| formula | theory | remark | result |
|---|---|---|---|
| monoclinic ZrSe3 (001)/tetragonal Ba2ZrS4 (001) | r²SCAN+rVV10 | - | ideal work of separation 0.318 J/m^2; shortest nearest-neighbour distance across the interface 3.30 Å; interface dipole (ID) 0.180 eV |
| Pnnm FeP2(101) on P42/nmc HfO2(001) | r²SCAN+rVV10 with HSE06 band edges | - | valence band offset of FeP2 with respect to HfO2 3.56 eV; conduction band offset of FeP2 with respect to HfO2 -1.13 eV |
| Fm-3m NaBr(110) on I4/mmm Nd2O2Te(103) | r²SCAN+rVV10 with HSE06 band edges | 4f levels left out | valence band offset of NaBr with respect to Nd2O2Te -2.83 eV; conduction band offset of NaBr with respect to Nd2O2Te 0.331 eV |
| tetragonal BaTe2 (112)/tetragonal PtS (101) | r²SCAN+rVV10 | - | ideal work of separation 1.46 J/m^2; shortest nearest-neighbour distance across the interface 2.60 Å; interface dipole (ID) -1.70 eV |
| monoclinic La2Si2O7 (001)/cubic Rb2Te (111) | r²SCAN+rVV10 | - | ideal work of separation 0.854 J/m^2; shortest nearest-neighbour distance across the interface 2.68 Å; interface dipole (ID) 1.17 eV |
| hexagonal ScTe (10-10)/trigonal ZrTe2 (0001) | r²SCAN+rVV10 | - | ideal work of separation 0.235 J/m^2; shortest nearest-neighbour distance across the interface 3.37 Å; ΔΦ (ScTe relative to ZrTe2) -1.45 eV |
| cubic LaMg2 (110)/cubic K (110) | r²SCAN+rVV10 | - | ideal work of separation 0.719 J/m^2; shortest nearest-neighbour distance across the interface 3.62 Å; ΔΦ (LaMg2 relative to K) 1.25 eV |
| Ta (110)/KCl (001) | r²SCAN+rVV10 with HSE06 band edges | - | electron barrier height 1.77 eV |
| orthorhombic TaNi3 (010)/tetragonal TaP (101) | r²SCAN+rVV10 | - | ideal work of separation 4.50 J/m^2; shortest nearest-neighbour distance across the interface 2.09 Å; ΔΦ (TaNi3 relative to TaP) 0.0104 eV |
| cubic Pt (111)/tetragonal TaAs (001) | r²SCAN+rVV10 | - | shortest nearest-neighbour distance across the interface 2.57 Å; ΔΦ (Pt relative to TaAs) 1.43 eV |
| hexagonal Ta4AlC3 (0001)/tetragonal Bi2OS2 (001) | r²SCAN+rVV10 | this method failed a lab check: work of separation | ideal work of separation 3.01 J/m^2 |
| hexagonal AlTi4N3 (0001)/orthorhombic SiB3 (110) | r²SCAN+rVV10 | this method failed a lab check: work of separation | ideal work of separation 4.14 J/m^2 |
| GaSb/Al0.9375Ga0.0625Sb heterojunction, pseudomorphic on In0.0625Al0.9375Sb(001) | HSE06 + spin-orbit coupling | - | conduction band offset of Al0.9375Ga0.0625Sb with respect to GaSb 0.556 eV; valence band offset of GaSb with respect to Al0.9375Ga0.0625Sb 0.482 eV; calculated band gap of GaSb 0.417 eV; calculated band gap of Al0.9375Ga0.0625Sb 1.45 eV |
| Pm-3m LaZn(110) on Fm-3m Al(111) | r²SCAN+rVV10 | - | ideal work of separation 1.99 J/m^2; shortest nearest-neighbour distance across the interface 2.57 Å; ΔΦ (LaZn relative to Al) -0.981 eV |
| orthorhombic Si2CN4 (100)/hexagonal CdSe (11-20) | r²SCAN+rVV10 | - | ideal work of separation 0.566 J/m^2; shortest nearest-neighbour distance across the interface 2.23 Å; interface dipole (ID) 0.301 eV |
| tetragonal InGaP2 (001) [zincblende (100)]/tetragonal BiOI (001) | r²SCAN+rVV10 | - | ideal work of separation 0.338 J/m^2; shortest nearest-neighbour distance across the interface 3.38 Å; interface dipole (ID) 0.412 eV |